{"formula": "polar orthorhombic hafnium oxide", "sg": "Pca2_1", "case": "H interstitial next to a Ti atom occupying a Hf lattice site (H_i–Ti_Hf), charge 0, spin 1/2, about C1 symmetry, nucleus: O with 1 Ti at 2.09 Å and 3 Hf at 2.11 to 2.21 Å, 2.09 Å from the atom with the most spin", "xc": "HSE06 hybrid DFT", "remark": "the electron may be partly the host's own", "principal ¹⁷O hyperfine value (smallest in size) [MHz]": -0.67, "principal ¹⁷O hyperfine value (middle in size) [MHz]": 3.74, "principal ¹⁷O hyperfine value (largest in size) [MHz]": 4.55, "core-polarization part of the isotropic ¹⁷O hyperfine coupling [MHz]": -0.38}